Ba2Nb5O9 (barium niobium oxide) (space group P4/mmm, tetragonal), (001) surface by DFT-PBEsol -> surface energy 1.06 J/m2